When ScPd5Sb (#123) is calculated with DFT (r2SCAN), the magnetic moment is 0.0 μB per atom.

When PaNBr (R-3m) is calculated with optB86b-vdW, the magnetic moment is 0.0 μB per atom.

We ran r²SCANh on LuBi16Mg7O48 (#69) and found that its magnetic moment is 0.0 μB per atom.

When AgZn16Si15O48 (#1) is calculated with DFT (r2SCAN) (remark: the magnetic order is undecided), the magnetic moment is 0.0 μB per atom.

When Sc8Ti9InB36 (#166) is calculated with DFT (r2SCAN), the magnetic moment is 0.0 μB per atom.

When CaIrO4 (P21) is calculated with DFT (r2SCAN), the magnetic moment is 0.0 μB per atom.

We ran DFT (r2SCAN) on Sc4SnN3 (#194) and found that its magnetic moment is 0.0 μB per atom.

When zirconium trichloride (ZrCl3) (#12) is calculated with r²SCAN+rVV10, the magnetic moment is 0.0 μB per atom.

When NaNdS2 (#166) is calculated with r²SCAN+rVV10 (remark: 4f moments left out), the magnetic moment is 0.0 μB per atom.

When SrAs2O4 (#12) is calculated with r²SCAN+rVV10, the magnetic moment is 0.0 μB per atom.

When Zn3Te2Se (Imm2) is calculated with DFT (r2SCAN), the magnetic moment is 0.0 μB per atom.

We ran hybrid DFT (HSE06) on Ba8Ti3Nb4O24 (P-3m1) and found that its magnetic moment is 0.0 μB per atom.

When Ruddlesden-Popper strontium orthotitanate is calculated with r²SCAN+U+rVV10, the magnetic moment is 0.0 μB per atom.

When Ba2CrNbO6 (P63/mmc) is calculated with DFT (r2SCAN), the magnetic moment is 0.0 μB per atom.

When SrSn3S4 (#6) is calculated with r²SCAN+rVV10, the magnetic moment is 0.0 μB per atom.

We ran DFT (r2SCAN) on Y3TlN (Pm-3m) and found that its magnetic moment is 0.0 μB per atom.

When KGaTe2 (#122) is calculated with r²SCAN+rVV10, the magnetic moment is 0.0 μB per atom.

We ran DFT (r2SCAN) on U3Ni4Si4 (#71) and found that its magnetic moment is 0.0 μB per atom.

We ran DFT (r2SCAN) on La3Ir3O11 (#201) (remark: the magnetic order is undecided) and found that its magnetic moment is 0.0 μB per atom.

We ran DFT (r2SCAN) on Fe15CoP64 (#5) (remark: the magnetic order is undecided) and found that its magnetic moment is 0.0 μB per atom.

We ran r²SCANh on Be16OTe8S7 (#82) and found that its magnetic moment is 0.0 μB per atom.

When La7LuTa8O8N16 (#8) is calculated with hybrid DFT (HSE06), the magnetic moment is 0.0 μB per atom.

We ran r²SCAN+D4 on Ge2As2Te5 (#164) and found that its magnetic moment is 0.0 μB per atom.

We ran r²SCAN+rVV10 on scandium dioxide (ScO2) (#12) and found that its magnetic moment is 0.0 μB per atom.